Within PET-MAD-S 1.6 (machine-learned potential), a (100)-oriented surface of P2RhRuSr (space group I-4m2, #119) (film 3.9 angstroms in thickness) is found to have a surface energy of 1.32 J/m2.